Calculated properties

Task: estimate the r2SCAN meta-GGA result for BaLaF5 in P4/mmm.
Answer: hydrostatic pressure coefficient of the energy gap 36.9 meV/GPa, theoretical volumetric deformation potential of the energy gap -3.07 eV, theoretical logarithmic volume derivative of the minimum direct bandgap -3.31 eV and bulk modulus (K) 83.3 GPa

Task: estimate the r²SCAN+U+rVV10 result for FeC2O4·2H2O in C2/c.
Answer: hydrostatic pressure coefficient of the energy gap -78.4 meV/GPa, theoretical volumetric deformation potential of the energy gap 1.59 eV, theoretical logarithmic volume derivative of the minimum direct bandgap 1.59 eV, logarithmic derivative of the magnetic moment with respect to volume 0.01 and bulk modulus (K) 20.3 GPa

Q: What does r2SCAN meta-GGA give for SrBi2O4 in I4_1?
A: The hydrostatic pressure coefficient of the energy gap is -30.7 meV/GPa, the theoretical volumetric deformation potential of the energy gap is 1.56 eV, the theoretical logarithmic volume derivative of the minimum direct bandgap is 1.40 eV and the bulk modulus (K) is 50.7 GPa.

Q: What does r2SCAN meta-GGA give for zirconia (ZrO2) in P4_2/nmc?
A: The hydrostatic pressure coefficient of the energy gap is 4.2 meV/GPa, the theoretical volumetric deformation potential of the energy gap is -0.77 eV, the theoretical logarithmic volume derivative of the minimum direct bandgap is -1.05 eV and the bulk modulus (K) is 182 GPa.
Experiment gives ZrO2 (phase not stated) a bulk modulus of 212 GPa.

Task: estimate the r2SCAN meta-GGA result for Na6IrO6 in R-3.
Answer: hydrostatic pressure coefficient of the energy gap -7.3 meV/GPa, theoretical volumetric deformation potential of the energy gap 0.33 eV, theoretical logarithmic volume derivative of the minimum direct bandgap 0.27 eV, logarithmic derivative of the magnetic moment with respect to volume 0.05 and bulk modulus (K) 44.6 GPa

Task: estimate the r²SCAN+U result for La3MnO6 in Cmc2_1.
Answer: hydrostatic pressure coefficient of the energy gap -16.8 meV/GPa, theoretical volumetric deformation potential of the energy gap 1.76 eV, theoretical logarithmic volume derivative of the minimum direct bandgap 1.52 eV, logarithmic derivative of the magnetic moment with respect to volume 0.13 and bulk modulus (K) 105 GPa

Task: estimate the r²SCAN+rVV10 result for Sb2Si3O9 in P63/m.
Answer: hydrostatic pressure coefficient of the energy gap -37.8 meV/GPa, theoretical volumetric deformation potential of the energy gap 1.87 eV, theoretical logarithmic volume derivative of the minimum direct bandgap 1.41 eV and bulk modulus (K) 49.5 GPa

Q: What does r²SCAN+rVV10 give for CaAl4Te7 in Pmn2_1?
A: The hydrostatic pressure coefficient of the energy gap is -212 meV/GPa, the theoretical volumetric deformation potential of the energy gap is 4.01 eV, the theoretical logarithmic volume derivative of the minimum direct bandgap is 3.89 eV and the bulk modulus (K) is 19.0 GPa.

Task: estimate the r²SCAN+rVV10 result for BaAg2SiTe2Se2 in Fmm2.
Answer: hydrostatic pressure coefficient of the energy gap -30.3 meV/GPa, theoretical volumetric deformation potential of the energy gap 1.12 eV, theoretical logarithmic volume derivative of the minimum direct bandgap 3.75 eV and bulk modulus (K) 36.8 GPa

Task: estimate the r2SCAN meta-GGA result for CrVSe3 in P2_1/m.
Answer: hydrostatic pressure coefficient of the energy gap -13.3 meV/GPa, theoretical volumetric deformation potential of the energy gap 0.77 eV, theoretical logarithmic volume derivative of the minimum direct bandgap -0.71 eV, logarithmic derivative of the magnetic moment with respect to volume 0.41 and bulk modulus (K) 58.4 GPa

Task: estimate the r²SCAN+U result for barium ferrate (BaFeO4) in Pnma.
Answer: hydrostatic pressure coefficient of the energy gap -13.3 meV/GPa, theoretical volumetric deformation potential of the energy gap 0.74 eV, theoretical logarithmic volume derivative of the minimum direct bandgap 0.63 eV, logarithmic derivative of the magnetic moment with respect to volume 0.10 and bulk modulus (K) 55.5 GPa

Q: What does r²SCAN+U give for BaMnFeF7 in C2/c?
A: The hydrostatic pressure coefficient of the energy gap is -55.1 meV/GPa, the theoretical volumetric deformation potential of the energy gap is 3.73 eV, the theoretical logarithmic volume derivative of the minimum direct bandgap is 3.70 eV, the logarithmic derivative of the magnetic moment with respect to volume is 0.04 and the bulk modulus (K) is 67.7 GPa.

Q: What does r2SCAN meta-GGA give for Hf2Fe2CoRhAl2 in P-4m2?
A: The hydrostatic pressure coefficient of the energy gap is 0.2 meV/GPa, the theoretical volumetric deformation potential of the energy gap is -0.05 eV, the theoretical logarithmic volume derivative of the minimum direct bandgap is -0.09 eV and the bulk modulus (K) is 196 GPa.

Q: What does r2SCAN meta-GGA give for CaAlSiH in P3m1?
A: The hydrostatic pressure coefficient of the energy gap is -29.3 meV/GPa, the theoretical volumetric deformation potential of the energy gap is 1.54 eV, the theoretical logarithmic volume derivative of the minimum direct bandgap is -0.69 eV and the bulk modulus (K) is 52.4 GPa.

Q: What does r2SCAN meta-GGA give for AgMgAsO4 in I-4?
A: The hydrostatic pressure coefficient of the energy gap is -26.5 meV/GPa, the theoretical volumetric deformation potential of the energy gap is 1.73 eV, the theoretical logarithmic volume derivative of the minimum direct bandgap is 0.90 eV and the bulk modulus (K) is 65.2 GPa.

Task: estimate the r²SCAN+rVV10 result for C11H18EuI2N4O3 in P-1.
Answer: hydrostatic pressure coefficient of the energy gap -18.4 meV/GPa, theoretical volumetric deformation potential of the energy gap 0.26 eV, theoretical logarithmic volume derivative of the minimum direct bandgap 0.24 eV, logarithmic derivative of the magnetic moment with respect to volume 0.00 and bulk modulus (K) 14.1 GPa